First-principles data

Within r²SCAN, vacancy-mediated cadmium diffusion in RuSi in Pm-3m, #221 (substitutional on the Ru site, paired with a Ru vacancy, chemical potentials limited by the elemental phases or spontaneous vacancy formation, competing compounds neglected) (remark: this method missed its lab check; may not be converged with the cell's size; diffusion in real samples may be far faster) is found to have an E_a for diffusion, equilibrium c_v, Ru-rich of 4.22 eV and an E_a for diffusion, equilibrium c_v, Si-rich of 3.95 eV. Vacancy-mediated zinc diffusion in RhAl in Pm-3m, #221 (substitutional on the Al site, paired with an Al vacancy, chemical potentials limited by the elemental phases or spontaneous vacancy formation, competing compounds neglected) was studied in PBEsol on r²SCAN geometries (remark: the same calculation in r2SCAN missed its lab check; diffusion in real samples may be far faster), where its E_a for diffusion, equilibrium c_v, Rh-rich equals 2.23 eV and its E_a for diffusion, equilibrium c_v, Al-rich equals 4.17 eV. Within optB86b-vdW on r²SCAN geometries, vacancy-mediated ruthenium diffusion in OsAl in Pm-3m, #221 (substitutional on the Os site, paired with an Os vacancy, chemical potentials limited by the elemental phases or spontaneous vacancy formation, competing compounds neglected) (remark: the same calculation in r2SCAN missed its lab check; an upper bound; diffusion in real samples may be far faster) is found to have an E_a for diffusion, equilibrium c_v, Os-rich of 4.12 eV and an E_a for diffusion, equilibrium c_v, Al-rich of 3.38 eV. Vacancy-mediated zirconium diffusion in Ti3SiC2 in P63/mmc, #194 (Si-site substitutional–vacancy pair, vacancy also on the Si site) was studied in r²SCAN (remark: this method missed its lab check; diffusion in real samples may be far faster), where its diffusion activation energy at the equilibrium vacancy concentration, bulk Si reference equals 3.20 eV. Within RPBE on r²SCAN geometries, Hf migration by the vacancy mechanism in Ti2CN in I41/amd (an ordered alloy, on Ti's site, paired with a vacancy of Ti) (remark: the same calculation in r2SCAN missed its lab check; diffusion in real samples may be far faster) is found to have a diffusion activation energy at the equilibrium vacancy concentration, bulk Ti reference of 9.42 eV. Vacancy-mediated indium diffusion in IrO2 in P42/mnm, #136 (substitutional on the Ir site, paired with an Ir vacancy, chemical potentials limited by the elemental phases or spontaneous vacancy formation, competing compounds neglected) was studied in RPBE on r²SCAN geometries (remark: the same calculation in r2SCAN missed its lab check; diffusion in real samples may be far faster), where its E_a for diffusion, equilibrium c_v, Ir-rich equals 6.19 eV and its E_a for diffusion, equilibrium c_v, O-rich equals 4.37 eV. Vacancy-mediated rhodium diffusion in ZrC in Fm-3m, #225 (substitutional on the C site, paired with a C vacancy, chemical potentials limited by the elemental phases or spontaneous vacancy formation, competing compounds neglected) was studied in RPBE on r²SCAN geometries (remark: the same calculation in r2SCAN missed its lab check; diffusion in real samples may be far faster), where its E_a for diffusion, equilibrium c_v, Zr-rich equals 2.13 eV and its E_a for diffusion, equilibrium c_v, C-rich equals 3.00 eV. Within PBEsol on r²SCAN geometries, vacancy-mediated hafnium diffusion in TiSi in Pnma, #62 (substituting for Ti, with an Ti vacancy partner, cell setting b < c < a, rich conditions bounded by the elemental phases or by spontaneous vacancy formation, other compounds neglected) (remark: the same calculation in r2SCAN missed its lab check; diffusion in real samples may be far faster) is found to have an E_a for diffusion, equilibrium c_v, Ti-rich of 6.94 eV and an E_a for diffusion, equilibrium c_v, Si-rich of 5.23 eV. Vacancy-mediated lanthanum diffusion in HfN in Fm-3m, #225 (substitutional on the Hf site, paired with a Hf vacancy, chemical potentials limited by the elemental phases or spontaneous vacancy formation, competing compounds neglected) was studied in optB86b-vdW on r²SCAN geometries (remark: the same calculation in r2SCAN missed its lab check; diffusion in real samples may be far faster), where its E_a for diffusion, equilibrium c_v, Hf-rich equals 6.13 eV and its E_a for diffusion, equilibrium c_v, N-rich equals 4.47 eV. Within RPBE on r²SCAN geometries, vacancy-mediated rhodium diffusion in Au in Fm-3m, #225 (Au-site substitutional–vacancy pair, vacancy also on the Au site) (remark: the same calculation in r2SCAN missed its lab check on differences between solutes) is found to have an activation energy of diffusion with equilibrium vacancies of 1.57 eV and an activation energy for diffusion with a frozen-in vacancy concentration of 1.29 eV. Within RPBE on r²SCAN geometries, vacancy-mediated yttrium diffusion in Ni3Si in Pm-3m, #221 (substitutional on the Ni site, paired with a Ni vacancy, chemical potentials limited by the elemental phases or spontaneous vacancy formation, competing compounds neglected) (remark: the same calculation in r2SCAN missed its lab check; diffusion in real samples may be far faster) is found to have an E_a for diffusion, equilibrium c_v, Ni-rich of 1.94 eV and an E_a for diffusion, equilibrium c_v, Si-rich of 1.37 eV. Within r²SCAN, vacancy-mediated platinum diffusion in Ni2Al3 in P-3m1, #164 (substitutional on the Al site, paired with an Al vacancy, chemical potentials limited by the elemental phases or spontaneous vacancy formation, competing compounds neglected) (remark: this method missed its lab check; an upper bound; diffusion in real samples may be far faster) is found to have an E_a for diffusion, equilibrium c_v, Ni-rich of 3.19 eV and an E_a for diffusion, equilibrium c_v, Al-rich of 4.26 eV. Within optB86b-vdW on r²SCAN geometries, vacancy-mediated vanadium diffusion in NbC in Fm-3m, #225 (substitutional on the Nb site, paired with a Nb vacancy, chemical potentials limited by the elemental phases or spontaneous vacancy formation, competing compounds neglected) (remark: the same calculation in r2SCAN missed its lab check; diffusion in real samples may be far faster) is found to have an E_a for diffusion, equilibrium c_v, Nb-rich of 8.11 eV and an E_a for diffusion, equilibrium c_v, C-rich of 7.98 eV. Vacancy-mediated rhodium diffusion in Ti2N in P42/mnm, #136 (substitutional on the Ti site, paired with a Ti vacancy, chemical potentials limited by the elemental phases or spontaneous vacancy formation, competing compounds neglected) was studied in optB86b-vdW on r²SCAN geometries (remark: the same calculation in r2SCAN missed its lab check; diffusion in real samples may be far faster), where its E_a for diffusion, equilibrium c_v, Ti-rich equals 5.62 eV and its E_a for diffusion, equilibrium c_v, N-rich equals 3.44 eV. Within PBEsol on r²SCAN geometries, vacancy-mediated tin diffusion in V2AlC in P63/mmc, #194 (Al-site substitutional–vacancy pair, vacancy also on the Al site) (remark: the same calculation in r2SCAN missed its lab check; diffusion in real samples may be far faster) is found to have a diffusion activation energy at the equilibrium vacancy concentration, bulk Al reference of 3.42 eV. Within PBEsol on r²SCAN geometries, Cr migration by the vacancy mechanism in RuTi in Pm-3m (on Ru's site, paired with a vacancy of Ru, rich limits set by the pure elements or spontaneous vacancies, ignoring other compounds) (remark: the same calculation in r2SCAN missed its lab check; an upper bound; diffusion in real samples may be far faster) is found to have an E_a for diffusion, equilibrium c_v, Ru-rich of 6.96 eV and an E_a for diffusion, equilibrium c_v, Ti-rich of 5.45 eV. Within PBEsol on r²SCAN geometries, vacancy-mediated indium diffusion in CoSi2 in Fm-3m, #225 (substitutional on the Si site, paired with a Si vacancy, chemical potentials limited by the elemental phases or spontaneous vacancy formation, competing compounds neglected) (remark: the same calculation in r2SCAN missed its lab check; may not be converged with the cell's size; diffusion in real samples may be far faster) is found to have an E_a for diffusion, equilibrium c_v, Co-rich of 2.60 eV and an E_a for diffusion, equilibrium c_v, Si-rich of 3.47 eV. Within r²SCAN, vacancy-mediated zinc diffusion in Ta2C in P-3m1, #164 (substitutional on the Ta site, paired with a Ta vacancy, chemical potentials limited by the elemental phases or spontaneous vacancy formation, competing compounds neglected) (remark: this method missed its lab check; diffusion in real samples may be far faster) is found to have an E_a for diffusion, equilibrium c_v, Ta-rich of 8.28 eV and an E_a for diffusion, equilibrium c_v, C-rich of 7.19 eV. Within RPBE on r²SCAN geometries, vacancy-mediated germanium diffusion in PtAl2 in Fm-3m, #225 (substitutional on the Al site, paired with an Al vacancy, chemical potentials limited by the elemental phases or spontaneous vacancy formation, competing compounds neglected) (remark: the same calculation in r2SCAN missed its lab check; diffusion in real samples may be far faster) is found to have an E_a for diffusion, equilibrium c_v, Pt-rich of 1.73 eV and an E_a for diffusion, equilibrium c_v, Al-rich of 3.05 eV. Vacancy-mediated antimony diffusion in HfC in Fm-3m, #225 (substitutional on the Hf site, paired with a Hf vacancy, chemical potentials limited by the elemental phases or spontaneous vacancy formation, competing compounds neglected) was studied in RPBE on r²SCAN geometries (remark: the same calculation in r2SCAN missed its lab check; a lower path may be missing; diffusion in real samples may be far faster), where its E_a for diffusion, equilibrium c_v, Hf-rich equals 10.51 eV and its E_a for diffusion, equilibrium c_v, C-rich equals 9.39 eV. Within PBEsol on r²SCAN geometries, vacancy-mediated chromium diffusion in IrSi in Pnma, #62 (Ir sublattice, paired with V_Ir, lattice parameters b < a < c, rich limits at the elemental references or the onset of spontaneous vacancy formation, other compounds not considered) (remark: the same calculation in r2SCAN missed its lab check; diffusion in real samples may be far faster) is found to have an E_a for diffusion, equilibrium c_v, Ir-rich of 4.82 eV and an E_a for diffusion, equilibrium c_v, Si-rich of 3.37 eV. Vacancy-mediated chromium diffusion in Nb2N in P-31m, #162 (substitutional on the Nb site, paired with a Nb vacancy, chemical potentials limited by the elemental phases or spontaneous vacancy formation, competing compounds neglected) was studied in RPBE on r²SCAN geometries (remark: the same calculation in r2SCAN missed its lab check; diffusion in real samples may be far faster), where its E_a for diffusion, equilibrium c_v, Nb-rich equals 5.05 eV and its E_a for diffusion, equilibrium c_v, N-rich equals 3.83 eV. Within RPBE on r²SCAN geometries, vacancy-mediated silicon diffusion in TiTaN2 in I41/amd, #141 (ordered alloy, substitutional on the N site, paired with a N vacancy) (remark: the same calculation in r2SCAN missed its lab check; diffusion in real samples may be far faster) is found to have an activation energy of diffusion with equilibrium vacancies, referenced to N2 of 3.48 eV. Within r²SCAN, vacancy-mediated chromium diffusion in Zr in P63/mmc, #194 (Zr-site substitutional–vacancy pair, vacancy also on the Zr site) (remark: this method missed its lab check on differences between solutes) is found to have an activation energy of diffusion with equilibrium vacancies of 3.06 eV and an activation energy for diffusion with a frozen-in vacancy concentration of 0.77 eV. Vacancy-mediated indium diffusion in TaN in P-6m2, #187 (substitutional on the N site, paired with a N vacancy, chemical potentials limited by the elemental phases or spontaneous vacancy formation, competing compounds neglected) was studied in PBEsol on r²SCAN geometries (remark: the same calculation in r2SCAN missed its lab check; may not be converged with the cell's size; a structure wasn't relaxed in its final electronic state; diffusion in real samples may be far faster), where its E_a for diffusion, equilibrium c_v, Ta-rich equals 5.34 eV and its E_a for diffusion, equilibrium c_v, N-rich equals 8.00 eV. Within PBEsol on r²SCAN geometries, vacancy-mediated beryllium diffusion in Ni2Si in Pnma, #62 (Ni sublattice, paired with V_Ni, lattice parameters b < a < c, rich limits at the elemental references or the onset of spontaneous vacancy formation, other compounds not considered) (remark: the same calculation in r2SCAN missed its lab check; diffusion in real samples may be far faster) is found to have an E_a for diffusion, equilibrium c_v, Ni-rich of 2.45 eV and an E_a for diffusion, equilibrium c_v, Si-rich of 1.51 eV. Within optB86b-vdW on r²SCAN geometries, vacancy-mediated lanthanum diffusion in Ru2Al3 in I4/mmm, #139 (substitutional on the Ru site, paired with a Ru vacancy, chemical potentials limited by the elemental phases or spontaneous vacancy formation, competing compounds neglected) (remark: the same calculation in r2SCAN missed its lab check; diffusion in real samples may be far faster) is found to have an E_a for diffusion, equilibrium c_v, Ru-rich of 4.60 eV and an E_a for diffusion, equilibrium c_v, Al-rich of 2.92 eV. Within r²SCAN, vacancy-mediated magnesium diffusion in AuAl2 in Fm-3m, #225 (substitutional on the Al site, paired with an Al vacancy, chemical potentials limited by the elemental phases or spontaneous vacancy formation, competing compounds neglected) (remark: this method missed its lab check; diffusion in real samples may be far faster) is found to have an E_a for diffusion, equilibrium c_v, Au-rich of 2.24 eV and an E_a for diffusion, equilibrium c_v, Al-rich of 2.96 eV. Sb migration by the vacancy mechanism in WC in P-6m2 (on C's site, paired with a vacancy of C, rich limits set by the pure elements or spontaneous vacancies, ignoring other compounds) was studied in RPBE on r²SCAN geometries (remark: the same calculation in r2SCAN missed its lab check; diffusion in real samples may be far faster), where its E_a for diffusion, equilibrium c_v, W-rich equals 5.63 eV and its E_a for diffusion, equilibrium c_v, C-rich equals 6.04 eV. Vacancy-mediated scandium diffusion in Re in P63/mmc, #194 (Re-site substitutional–vacancy pair, vacancy also on the Re site) was studied in RPBE on r²SCAN geometries (remark: the same calculation in r2SCAN missed its lab check on differences between solutes), where its activation energy of diffusion with equilibrium vacancies equals 4.19 eV and its activation energy for diffusion with a frozen-in vacancy concentration equals 1.06 eV. Within r²SCAN, vacancy-mediated iron diffusion in ZrN in Fm-3m, #225 (substitutional on the N site, paired with a N vacancy, chemical potentials limited by the elemental phases or spontaneous vacancy formation, competing compounds neglected) (remark: this method missed its lab check; diffusion in real samples may be far faster) is found to have an E_a for diffusion, equilibrium c_v, Zr-rich of 2.79 eV and an E_a for diffusion, equilibrium c_v, N-rich of 5.00 eV. Within RPBE on r²SCAN geometries, vacancy-mediated germanium diffusion in Mo3Al in Pm-3n, #223 (solute Ge substituted for Mo plus an Mo vacancy as the starting pair, whose minimum-energy configuration has Ge on the Al site, rich conditions bounded by the pure elements or by vacancies forming spontaneously, ignoring competing phases) (remark: the same calculation in r2SCAN missed its lab check; an upper bound; diffusion in real samples may be far faster) is found to have an E_a for diffusion, equilibrium c_v, Mo-rich of 4.66 eV and an E_a for diffusion, equilibrium c_v, Al-rich of 4.35 eV.